Computed values

rhombohedral As1 Bi2 S1 in R-3m, #166, (11-20) slab, d_slab = 6.0 Å; r²SCAN+SOC; work function: 4.44 eV
monoclinic S1 Sb1 Sc4 Se1 Te1 in P2/m, #10; DFT-LDA; volume: 20.6 Å³/atom
B4PAs2Sb in R3m, (11-20) surface, 6.8 Å film; r²SCAN+rVV10; ionization energy: 5.36 eV
tetragonal Au2 Pb1 Y2 in P4_2/mnm, #136, (100) slab, d_slab = 7.9 Å; HSE06 hybrid DFT (remark: doubtful: it includes the strain energy of another functional's geometry); surface energy: 1.15 J/m2
MgIrZn2O6 in R3, neutral Ir vacancy, 40-atom cell; DFT (PBEsol); density of states within about 0.4 eV of the Fermi level: 0.491 states/eV per atom
orthorhombic Hf1 N2 Ti1 Zr2 in Amm2, #38, C_N defect (next to 2 Hf, 2 Ti and 2 Zr), substitution level 1/8; DFT (PBEsol); density of states within about 0.4 eV of the Fermi level: 0.532 states/eV per atom
monoclinic Se4 Sn2 Te2 Ti1 in C2/m, #12; rev-vdW-DF2; density of states within about 0.4 eV of the Fermi level: 0.636 states/eV per atom; energy of mixing from Sn2TiSe6 and Sn2TiTe6 in the P-31m structure: 6.064 meV/atom
tetragonal Fe1 Si2 Ti2 in P4/mbm, #127, (100) slab, d_slab = 12.0 Å; r2SCAN meta-GGA (remark: doubtful); net magnetic moment: 0.32 μB/atom
tetragonal Fr1 Li1 Mg1 Te2 in I-4m2, #119, neutral V_Mg defect, simulation box of 25 atoms; r2SCAN meta-GGA; mean outward shift of the defect site's first shell of neighbours: -0.066 Å; largest shift of a host atom: 0.091 Å
Hf4RhAu in P4/mmm, Y substituting for Hf (13-fold site), 1 in 16; HSE06 hybrid DFT; substitution energy: 0.86 eV
Mo4SSe6Te in Pm, neutral Mo vacancy (site 3 of 4), 24-atom cell, from the pure elements; DFT-LDA (remark: doubtful: it includes the strain energy of another functional's geometry); formation energy: 4.39 eV
trigonal S3 Se1 Sn2 in P3m1, #156, Te_S defect (site 4 of 6), substitution level 1/18; DFT-LDA (remark: doubtful: it includes the strain energy of another functional's geometry); substitution energy: 0.81 eV
monoclinic Pb5 S1 Te4 in C2/m, #12, (010) slab, d_slab = 9.0 Å; PET-OMat-S (machine-learned potential); surface energy: 0.19 J/m2
tetragonal La4 Mg3 Sc1 in P4/mmm, #123, (110) slab, d_slab = 8.2 Å; HSE06 hybrid DFT; density of states within about 0.2 eV of the Fermi level: 0.867 states/eV per atom
tetragonal Al4 Fe2 Sc1 in I4/mmm, #139; SCAN+rVV10; density of states within about 0.4 eV of the Fermi level: 0.533 states/eV per atom; spin polarisation near the Fermi level: -9.98 %; largest spin moment on one atom: 2.226 μB
NbMoO4 in I-4m2, neutral O vacancy (next to 1 Mo and 2 Nb), 30-atom cell, from the pure elements; SOGGA11 (remark: doubtful: it includes the strain energy of another functional's geometry); formation energy: 4.18 eV
Ti3Pd4 in R-3; r²SCAN+SOC; density of states within about 0.4 eV of the Fermi level: 0.971 states/eV per atom
monoclinic Ca1 Ga1 Ni2 in C2/m, #12, Na_Ca defect (20-fold site), substitution level 1/9; r2SCAN meta-GGA; substitution energy: 1.01 eV
CuAlSTe in Cc; r2SCAN meta-GGA; formation energy: -0.66 eV/atom
LaTlSe2 in R-3m, neutral Se-on-Tl antisite, 28-atom cell; DFT (PBEsol); net spin moment of the cell: 3 μB
Ag2 Cu3, (101)-cut slab, around 8 angstroms thick, outermost silver swapped out for titanium; HSE06 hybrid DFT; density of states within about 0.2 eV of the Fermi level: 0.331 states/eV per atom; spin polarisation near the Fermi level: 6.91 %; largest spin moment on one atom: 1.608 μB
monoclinic Hg5 Se4 Te4 Zn3 in Cm, #8; r2SCAN meta-GGA; volume: 29.8 Å³/atom
tetragonal Ba1 Ca1 O2 in P4/mmm, #123; SevenNet-0 (machine-learned potential); bulk modulus: 82 GPa
NbWAl6 in C2/m, (010) surface, 5.8 Å film; AM05; density of states within about 0.2 eV of the Fermi level: 0.345 states/eV per atom